## Ti2CO2 (space group P-3m1)
r²SCAN+rVV10 results
density: 4.30 g/cc
cohesive energy: 6.94 eV/atom

## fluorite-type barium chloride
r²SCAN+rVV10 results
density: 3.57 g/cc
formation energy ΔEcp relative to the most competing phases: 15 meV atom⁻¹
cohesive energy: 4.63 eV/atom
experiment: BaCl2 (Pnma): cohesive energy = 1282 kJ/mol (298.15 K, enthalpy of atomisation at 298 K); BaCl2 (orthorhombic, Pnma): density = 3.86 g/cm³ (298 K)

## Cu4TiS4 (space group I-42m, tetragonal)
r2SCAN results
density: 4.62 g/cc
formation energy ΔEcp relative to the most competing phases: -51 meV atom⁻¹
cohesive energy: 4.29 eV/atom

## Pb3TeO4I2 (space group Amm2, orthorhombic)
r2SCAN results
density: 7.79 g/cc
formation energy ΔEcp relative to the most competing phases: -13 meV atom⁻¹
cohesive energy: 3.60 eV/atom
experiment: Pb3TeO4I2 (tetragonal): density = 7.73 g/cm³ (powder, X-ray density)

## Cs2BaHgSb2 (space group Pmc2_1, orthorhombic)
r²SCAN+rVV10 results
density: 5.79 g/cc
formation energy ΔEcp relative to the most competing phases: 26 meV atom⁻¹
cohesive energy: 2.44 eV/atom

## Li4CdP2 (space group R3m, rhombohedral)
r²SCAN+rVV10 results
density: 2.99 g/cc
cohesive energy: 2.79 eV/atom

## K2CuSb (space group Cmcm, orthorhombic)
r²SCAN+rVV10 results
density: 3.46 g/cc
formation energy ΔEcp relative to the most competing phases: 30 meV atom⁻¹
cohesive energy: 2.58 eV/atom

## KMgScTe3 (space group Cmcm)
r2SCAN results
density: 4.14 g/cc
formation energy ΔEcp relative to the most competing phases: 37 meV atom⁻¹
cohesive energy: 3.54 eV/atom